We ran PET-OMat-S (machine-learned potential) on Hg6S5Te [P3m1, no. 156] (remark: without LO-TO splitting) and found that its ω_max(Γ) is 267 cm^-1.
We ran RPBE on AsBaIn [P3m1, no. 156] and found that its mh* (harmonic average over directions) is 0.253 mₑ.